First-principles data

Task: estimate the PBEsol result for an isolated sheet of Sc3Sb5Te12 (remark: doubtful).
Answer: electron affinity 4.3 eV

Task: estimate the LDA result for a neutral C vacancy in Si5C in I-4m2 (30-atom cell, Si-rich) (remark: doubtful: it includes the strain energy of another functional's geometry).
Answer: formation energy 2.0 eV

Task: estimate the SevenNet-l3i5 (machine-learned potential) result for a neutral Va_Li center in AuLiS in Fddd (24-atom simulation cell, with respect to the elemental phases).
Answer: formation energy 2.1 eV

Task: estimate the HSE06@PBE result for the (11-20) surface of wurtzite ZnS in P63mc (5.7 Å film).
Answer: theoretical smallest direct gap 3.983 eV
Experimentally, bulk ZnS (2H, P63mc) has a band gap of 3.89 eV.

Q: What does PBEsol+D3(BJ) give for Cd2TeS in P-4m2?
A: The bulk modulus is 54 GPa.

Q: What does LDA give for Pt5PdGe3 in Amm2?
A: The density is 16.13 g/cm³, the mean distance to the nearest neighbour is 2.479 Å, the lattice constant a is 3.428 Å, the lattice constant b is 11.70 Å, the lattice constant c is 6.672 Å and the mean distance from Pd to its 4 nearest neighbours is 2.479 Å.

Task: estimate the GW (G₀W₀@PBE) result for Hf2ZrSnO8 in I-42m.
Answer: theoretical band gap 5.1 eV

Task: estimate the PBE result for a Se_S center (site 2 of 2) in ZrHfCa2S6 in R3 (1 in every 18 substituted).
Answer: substitution energy 0.3 eV